With LDA+U, we obtain for a 2D slab of Ga2NiS4 a largest single-site spin moment (m_max) of 1.515 Bohr magnetons.